Simulation summary

| formula | space group | functional | refractive index | birefringence |
|---|---|---|---|---|
| AgYS2 | R-3m | r2SCAN, of the electrons alone | 2.604 | 0.115 |